Calculations on In1 S3 Sc1 (10-10) (P6_3/mmc) (3.6 Å slab) with DFT (PBE) yield a conduction band minimum below the vacuum level of 5.50 eV. With DFT (r2SCAN), we obtain for the (110) surface of AlSb (F-43m) (6.6 Å film) a conduction band minimum below the vacuum level of 4.87 eV. As measured, it has an electron affinity of 3.65 eV (single crystal, (110) face, photoelectric threshold minus gap). Calculations on ordered Mg0.6Zn0.4O (010) (Immm) (4.3 Å slab) with PBE+D3(BJ) yield a conduction band minimum below the vacuum level of 2.95 eV. Calculations on the (110) surface of rock-salt AgCl (Fm-3m) (11.9 Å film) with DFT (PBE) yield a conduction band minimum below the vacuum level of 4.66 eV. In the lab, AgCl (Fm-3m) shows an electron affinity of 3 eV. With hybrid DFT (HSE06), we obtain for Ge1 Si1 Sn1 (001) (C2/m) (H-capped slab of thickness 10.6 Å) a conduction band minimum below the vacuum level of 3.50 eV. With HSE06@PBE, we obtain for ordered Zr0.25Hf0.75O2 (010) (Cmmm) (10.4 Å slab) a conduction band minimum below the vacuum level of 3.58 eV. Calculations on the (11-20) surface of BeZn2SSe2 (P3m1) (5.7 Å film) with DFT (r2SCAN) yield a conduction band minimum below the vacuum level of 3.62 eV. Calculations on M'-type YTaO4 (010) (10.8 Å slab) with HSE06@PBE yield a conduction band minimum below the vacuum level of 2.78 eV. With LAK, we obtain for the (001) surface of GeSiO4 (P21/c) (9.4 Å film) a conduction band minimum below the vacuum level of 4.14 eV. Calculations on Mg1 O3 Zn2 (010) (Imm2) (19.4 Å slab) with DFT (r2SCAN) yield a conduction band minimum below the vacuum level of 4.27 eV. Calculations on a freestanding sheet of Hf1 Pt3 Se4 Te4 (P3m1) (1 monolayer) with DFT (r2SCAN) (remark: doubtful) yield a conduction band minimum below the vacuum level of 5.03 eV. With HSE06@PBE, we obtain for a freestanding sheet of Hf3 S5 Se1 a conduction band minimum below the vacuum level of 5.41 eV. With PBE+D3, we obtain for Al1 Ga1 In1 Sb3 (100) (Imm2) (4.4 Å slab) a conduction band minimum below the vacuum level of 3.64 eV. Calculations on a sheet of Al2SeS with HSE06@PBE (remark: doubtful) yield a conduction band minimum below the vacuum level of 3.69 eV. With rev-vdW-DF2, we obtain for a freestanding sheet of B1 N1 (Fmm2) (1 monolayer) a conduction band minimum below the vacuum level of 1.69 eV. As measured, B1 N1 (cubic, F-43m) has an electron affinity of -0.3 eV. Calculations on the (001) surface of rutile-type ZrO2 (P42/mnm) (6.5 Å film) with LAK yield a conduction band minimum below the vacuum level of 2.30 eV. In experiments on ZrO2 (phase not stated), the electron affinity is 2.4 eV. Calculations on K1 La1 O4 Ti1 (100) (P4/nmm) (5.7 Å slab) with DFT (PBEsol) yield a conduction band minimum below the vacuum level of 1.95 eV. With PBE+D3, we obtain for the (010) surface of InGa2Al2As5 (Cm) (6.2 Å film) a conduction band minimum below the vacuum level of 4.74 eV. With DFT (PBEsol), we obtain for α-cristobalite SiO2 (100) (12.6 Å slab) a conduction band minimum below the vacuum level of 4.37 eV. In the lab, SiO2 (amorphous) shows an electron affinity of 0.9 eV (300 K, approximate). Calculations on the (110) surface of chalcopyrite CuGaTe2 (I-42d) (6.4 Å film) with WC yield a conduction band minimum below the vacuum level of 4.60 eV. Calculations on 2H-ZnS (11-20) (7.6 Å slab) with HSE06@PBE yield a conduction band minimum below the vacuum level of 3.10 eV. In the lab, ZnS (zincblende, F-43m) shows an electron affinity of 3.9 eV. Calculations on ordered In0.5Ga0.5Sb (11-20) (P3m1) (6.7 Å slab) with WC yield a conduction band minimum below the vacuum level of 4.31 eV. With r2SCAN+D3(BJ), we obtain for Al2 C1 S1 (11-20) (R3m) (10.4 Å slab) a conduction band minimum below the vacuum level of 3.67 eV. Calculations on a freestanding sheet of Ca1 Cd1 H4 O4 (P2/m) (1 monolayer) with revPBE+D3(BJ) yield a conduction band minimum below the vacuum level of 1.08 eV.